DFT results

Within r2SCAN, the monoclinic Sr2GdMoO6 (001) surface in P2_1/c, #14 is found to have a surface energy of 1.03 J/m².
A dilute La dopant in monoclinic LaV47N24 in Cm, #8 was studied in r2SCAN, where its heat of solution of the dopant equals 4.65 eV, its heat of solution of the dopant at saturation equals 5.14 eV, its change of volume by one atom of the dopant equals 16.3 Å³ and its binding energy of the dopant with a vacancy equals 1.64 eV.